Q: What does HSE06 ΔSCF on r²SCAN+rVV10 geometries give for a C atom (in a molecule with no bond to the surface; bonded to 3 H and N) of intact adsorbed HNEtMe on am-SiO2 with a surface OH concentration of 4.1 per nm² (coverage 0.69 per nm²) (remark: not checked against measurements; one small patch, and a learned potential made the glass; the surface is metastable, as it has a lower form; at best metastable, as a reacted form is lower)?
A: The core-level C 1s binding-energy shift (relative to C bonded to 3 H and N in gaseous HNEtMe) is 0.11 eV.

Q: What does PBEsol ΔSCF on r²SCAN+rVV10 geometries give for a C atom (in C10H24N3W; bonded to 3 H and N; one of 2 alike) of the adsorbed product of the step O-H* + W(NtBu)2(NMe2)2 → O-W(NtBu)2(NMe2)* + HNMe2 on OH-terminated m-HfO2(-111) (terminal OH: 2.3 nm⁻², bridging OH: 2.3 nm⁻²) (coverage 0.76 per nm²) (remark: not checked against measurements; the product may have lower forms)?
A: The ΔBE(C 1s) relative to C coordinated to 3 H and one N in gaseous W(NtBu)2(NMe2)2 is -0.90 eV.

Q: What does PBEsol ΔSCF on r²SCAN+rVV10 geometries give for a C atom (in C8H13Pt; bonded to H, 2 C and Pt; one of 4 alike) of the adsorbed product of the step Pt(MeCp)Me3 → Pt(MeCp)Me2* + Me* on Ru(0001), with a quarter layer of O in hcp hollows (2×2) (coverage 0.99 per nm²) (remark: not checked against measurements; the product may have lower forms)?
A: The core-level C 1s binding-energy shift (relative to C bonded to H, 2 C and Pt in gaseous Pt(MeCp)Me3, C-C 1.43 Å, C-Pt 2.33 Å, after adding the adsorbate-free surface's work function) is -0.31 eV.

Task: estimate the HSE06 ΔSCF on r²SCAN+rVV10 geometries result for a C atom (bonded to 2 F and C, and to Si of the surface) of intact adsorbed hexafluorobutadiene on beta-Si3N4 (0001) (clean surface) (coverage 0.67 per nm²) (remark: not checked against measurements; the surface is metastable, as it has a lower form; at best metastable, as a reacted form is lower).
Answer: C 1s core-electron binding energy shift (ΔCEBE) relative to C bound to 2 F and C in an isolated C4F6 molecule -1.86 eV